Calculated properties

Within DFT (PBE), InGaNAs (space group R3m, no. 160) (under biaxial strain of -2% in the (0001) plane) is found to have a calculated E_gap of 0.0 eV.
SrHfCO (space group R3m, no. 160) (under biaxial strain of -1.6% in the (0001) plane) was studied in PET-OMat-S (machine-learned potential), where its average volume per atom equals 15 Å3/atom.
Pt2SeTe3 (space group Pm, no. 6) was studied in PET-MAD-S 1.6 (machine-learned potential), where its enthalpy of formation equals -0.4 eV per atom.
Within DFT (PBE), InGa3O6 (space group Cm, no. 8) (under biaxial strain of +3.6% in the (100) plane) is found to have a cell length a of 11.79 Å, a lattice constant b of 3.278 Å, a c of 6.368 Å, a volumetric mass density of 5.903 g/cc, an average nearest-neighbor distance ⟨d_NN⟩ of 1.931 Å and a minimum distance from O to its nearest neighbors of 1.838 Å.
Within DFT (PBE), TaSbO5 (space group I4mm, no. 107) (remark: without LO-TO splitting) is found to have a highest-frequency Γ mode without LO–TO splitting of 982 1/cm.
CaCuNiP2 (space group I-4m2, no. 119) was studied in MACE-MPA-0 (machine-learned potential), where its lowest zone-centre optic mode frequency (negative when imaginary) equals 81.92 1/cm.
Within PET-OMat-S (machine-learned potential), PbGe3 (space group P6_3mc, no. 186) (remark: without LO-TO splitting) is found to have a highest-frequency Γ mode without LO–TO splitting of 239 1/cm.
Within DFT (PBEsol), FeNiB (space group Ima2) (+2.4% biaxial strain in the (001) plane) is found to have a cell length a of 4.287 Å, a lattice constant b of 5.109 Å, a c of 4.852 Å, a volumetric mass density of 7.835 g/cc, an average nearest-neighbor distance ⟨d_NN⟩ of 2.121 Å and a minimum distance from Fe to its nearest neighbors of 2.133 Å.
Within DFT (PBE), bcc antimony (remark: doubtful) is found to have a N(E) within ~0.4 eV of E_F of 0.592 states/eV per atom.
ThSbTe (space group P4/nmm, no. 129) (under biaxial strain of +1% in the (100) plane) was studied in r2SCAN meta-GGA, where its energy relative to the unstrained structure equals 2.095 meV atom⁻¹ and its direction-averaged in-plane stress σ_ip (positive for tension) equals 1.051 GPa.
SrRuO3 (space group I4/mcm) (+3.6% uniaxial strain along [100], other dimensions held) was studied in MACE-MPA-0 (machine-learned potential), where its energy relative to the unstrained structure equals 10.74 meV atom⁻¹ and its uniaxial stress (tension positive) equals 7.432 GPa.
Within DFT (PBE), LiBTe2 (space group R3m, no. 160) is found to have an enthalpy of formation of 0.0 eV per atom.